DFT results

Ni10SnSi in C2/m; BLYP (remark: doubtful: it includes the strain energy of another functional's geometry); Ni₅Sn–Ni₅Si mixing energy (Cmmm endmembers as reference) 22.88 meV per atom